With r2SCAN, we obtain for a (110)-oriented surface of NbVO4 (space group C2/c, #15) (8.8-Å-thick slab) a maximum local spin moment of 1.600 μ_B.
With r2SCAN, we obtain for V11Mo (space group Immm) a density of states within about 0.4 eV of the Fermi energy of 1.478 states/eV per atom.
Calculations on the point defect Zr_Sb⁰ in AlZr4C2Sb (space group P-6m2, #187) (simulation box of 32 atoms) with PBEsol yield a density of states within about 0.4 eV of the Fermi energy of 0.505 states/eV per atom.
Calculations on CuAgSn8 (space group C222) with PBEsol yield a heat of formation of -0.02 eV/atom.